Calculated properties

Calculations on In5 Pt2 Y1 in Immm with r2SCAN meta-GGA yield a closest Pt–In contact distance of 2.71 Å and a closest Y–Pt contact distance of 3.09 Å.
Calculations on Ag1 Ge4 La2 Pd3 in P-4m2 with r2SCAN meta-GGA yield a closest Pd–Ge contact distance of 2.49 Å, a closest Ag–Ge contact distance of 2.61 Å and a closest La–Ge contact distance of 3.33 Å.
Calculations on MnCo2ZnN in P4/mmm with r2SCAN meta-GGA yield a closest Co–N contact distance of 1.88 Å, a closest Mn–N contact distance of 1.93 Å and a closest Mn–Zn contact distance of 2.66 Å.
Calculations on Cs2Cu(SeO4)2·4H2O in P2_1/c with r2SCAN meta-GGA yield a closest H–O contact distance of 0.98 Å, a closest Se–O contact distance of 1.64 Å, a closest Cu–O contact distance of 1.96 Å and a closest Cs–O contact distance of 3.19 Å.
With r2SCAN meta-GGA, we obtain for C2 Co1 Nb4 S4 in P2/m a closest Nb–C contact distance of 2.20 Å and a closest Co–S contact distance of 2.37 Å.
With r2SCAN+U, we obtain for Al3 B1 Ca4 Cr1 O14 Si1 in P1 a closest B–O contact distance of 1.41 Å, a closest Si–O contact distance of 1.60 Å, a closest Cr–O contact distance of 1.70 Å, a closest Al–O contact distance of 1.71 Å and a closest Ca–O contact distance of 2.35 Å.
With r2SCAN meta-GGA, we obtain for O4 Rb4 Rh1 in I4/m a closest Rh–O contact distance of 1.92 Å and a closest Rb–O contact distance of 2.85 Å.
Calculations on LiCdF4 in P-1 with r2SCAN meta-GGA yield a closest Li–F contact distance of 1.86 Å, a F–F nearest-neighbor distance of 1.99 Å and a closest Cd–F contact distance of 2.21 Å.
Calculations on C12H14CdCl4N2 in P2_1/c with r2SCAN+rVV10 yield a closest N–H contact distance of 1.04 Å, a closest H–C contact distance of 1.08 Å, a C–C nearest-neighbor distance of 1.38 Å, a closest H–Cl contact distance of 2.12 Å and a closest Cd–Cl contact distance of 2.57 Å.
Calculations on TiTa4Nb in P-3m1 with r2SCAN meta-GGA yield a Ta–Ta nearest-neighbor distance of 2.82 Å, a closest Ti–Ta contact distance of 2.83 Å and a closest Ta–Nb contact distance of 2.85 Å.
With r2SCAN meta-GGA, we obtain for Nb2 Ni9 Y1 in R-3m a Ni–Ni nearest-neighbor distance of 2.35 Å, a closest Nb–Ni contact distance of 2.73 Å and a closest Y–Ni contact distance of 2.76 Å.
With r2SCAN meta-GGA, we obtain for YRhGe in P-62m a closest Rh–Ge contact distance of 2.58 Å and a closest Y–Ge contact distance of 2.89 Å.
With r2SCAN meta-GGA, we obtain for Al1 Tc2 Zr3 in P4/mmm a closest Zr–Tc contact distance of 2.80 Å and a closest Zr–Al contact distance of 2.93 Å.
With r2SCAN meta-GGA, we obtain for La2NiSn2 in C2/m a closest Ni–Sn contact distance of 2.59 Å, a closest La–Ni contact distance of 3.08 Å and a closest La–Sn contact distance of 3.16 Å.
Calculations on Sr3Zn9Ga2 in Immm with r2SCAN meta-GGA yield a closest Zn–Ga contact distance of 2.60 Å, a Zn–Zn nearest-neighbor distance of 2.63 Å and a closest Sr–Zn contact distance of 3.16 Å.
Calculations on Ac1 C2 K1 N4 in I422 with r2SCAN meta-GGA yield a closest C–N contact distance of 1.23 Å, a closest Ac–N contact distance of 2.81 Å and a closest K–N contact distance of 2.81 Å.
Calculations on Nb2GeB in P63/mmc with r2SCAN meta-GGA yield a closest Nb–B contact distance of 2.27 Å and a closest Nb–Ge contact distance of 2.71 Å.
With r2SCAN meta-GGA, we obtain for Am2 K2 O10 Ti3 in Fmm2 a closest Ti–O contact distance of 1.75 Å, a closest Am–O contact distance of 2.49 Å and a closest K–O contact distance of 2.75 Å.
Calculations on PaCl4 in I41/a with r2SCAN+rVV10 yield a closest Pa–Cl contact distance of 2.73 Å.
Calculations on FrCeCuTe3 in Cmcm with r2SCAN+rVV10 yield a closest Cu–Te contact distance of 2.61 Å, a closest Ce–Te contact distance of 3.03 Å and a closest Fr–Te contact distance of 3.84 Å.
Calculations on O4 Tm1 V1 in I4_1/amd with r2SCAN meta-GGA yield a closest V–O contact distance of 1.70 Å and a closest Tm–O contact distance of 2.25 Å.
With r2SCAN meta-GGA, we obtain for Ga2 In1 Sr5 in I4/mcm a Ga–Ga nearest-neighbor distance of 2.45 Å, a closest Sr–Ga contact distance of 3.39 Å and a closest Sr–In contact distance of 3.59 Å.
With r2SCAN meta-GGA, we obtain for Pd4 Sc1 Sn3 Sr2 in P-4m2 a closest Pd–Sn contact distance of 2.66 Å, a closest Sc–Pd contact distance of 2.75 Å and a closest Sr–Sn contact distance of 3.47 Å.
Calculations on Cs1 Pa1 Pb1 S4 in Imma with r2SCAN+rVV10 yield a closest Pa–S contact distance of 2.57 Å, a closest Pb–S contact distance of 2.95 Å and a closest Cs–S contact distance of 3.28 Å.